First-principles data

Ru (P63/mmc), periodically ordered alloy containing 1 P_Ru per 16 Ru lattice sites, neutral Ru15P cell of symmetry Pm | DFT (r2SCAN) (remark: good to about 1 Å³) | volume change per P atom (from the pure host): -0.7 Å³